Calculations on Ti2TaVC4 in C2/m (-4.5% biaxial strain in the (001) plane, other dimensions held) with SevenNet-l3i5 (machine-learned potential) yield an elastic strain energy of 93.21 meV per atom and a mean in-plane stress (negative in compression) of -35.83 GPa.
With r2SCAN, we obtain for Bi2CuAg5 in Pmm2, no. 25 (remark: doubtful: it includes the strain energy of another functional's geometry) a ΔH_f of 0.13 eV/atom.
With PBEsol, we obtain for TiWO4 in Imm2, no. 44 (biaxial ε_∥ = +1.2%, (001) plane) a calculated E_gap of 0.00 eV.
Calculations on perovskite ZnNaF3 (biaxial ε_∥ = +1.5%, (001) plane) with r2SCAN yield a calculated E_gap of 4.56 eV.
Calculations on ZrN in P63/mmc with r2SCAN (remark: doubtful) yield a Fermi velocity averaged over the Fermi surface of 4.882 10⁵ m/s.
With PBEsol, we obtain for NiPtCoFe in Pmm2, no. 25 a maximum first-shell bond length around iron of 2.611 Å.
Calculations on Cu5In3O4 in Cm, no. 8 (biaxial ε_∥ = -3%, (010) plane) with PBEsol yield an atomic volume of 15.3 A^3/atom.
Calculations on a freestanding sheet of KI with MACE-MPA-0 (machine-learned potential) (remark: without LO-TO splitting) yield a top zone-centre optical mode of 110 1/cm.